Computed values

crystal, space group, method, remark, result, experimental value
Ag2Hg2Sc2TeS5, P1, HSE, -, density 5.236 g cm⁻³; average distance from each atom to its closest neighbor 2.500 Å; cell length a 7.239 Å; b 7.264 Å; c-axis length 7.305 Å; average of the 4 shortest interatomic distances from the Ag site 2.640 Å, -
YAuGa, P63/mmc, r²SCAN, -, density 9.478 g cm⁻³; average distance from each atom to its closest neighbor 2.778 Å; cell length a 4.492 Å; c-axis length 7.130 Å; average of the 3 shortest interatomic distances from the Ga site 2.594 Å, -
Ba3P2Se8, R-3m, r²SCAN, -, density 4.781 g cm⁻³; average distance from each atom to its closest neighbor 2.441 Å; cell length a 6.953 Å; c-axis length 27.52 Å; avg. 1NN shell distance (Se site) 2.195 Å, -
Mn2AlGe, I4mm, r²SCAN, "doubtful: the cells may be in different spin or electronic states, so their differences needn't come from the stated change", density 6.535 g cm⁻³; average distance from each atom to its closest neighbor 2.429 Å; cell length a 2.743 Å; c-axis length 14.15 Å; average of the 10 shortest interatomic distances from the Al site 2.646 Å, -
AsGa2Al2N5, R3m, r²SCAN, -, density 4.759 g cm⁻³; average distance from each atom to its closest neighbor 1.929 Å; cell length a 3.151 Å; c-axis length 41.20 Å; average of the 4 shortest interatomic distances from the As site 2.199 Å, -
Hf2CB, P4/nmm, r²SCAN, -, density 11.95 g cm⁻³; average distance from each atom to its closest neighbor 2.301 Å; cell length a 3.348 Å; c-axis length 9.421 Å; average of the 6 shortest interatomic distances from the B site 2.387 Å, -
L12 YAl3, Pm-3m, r²SCAN, -, density 3.693 g cm⁻³; average distance from each atom to its closest neighbor 3.000 Å; cell length a 4.243 Å; minimum nearest-neighbour distance for Al 3.000 Å, YAl3 (phase not stated): density = 3.613 g/cm³ (X-ray density)
BeAg2GeTe4, I-42m, r²SCAN, -, density 5.807 g cm⁻³; average distance from each atom to its closest neighbor 2.580 Å; cell length a 5.941 Å; c-axis length 13.09 Å; average distance from Ag to its 4 nearest neighbors 2.758 Å, -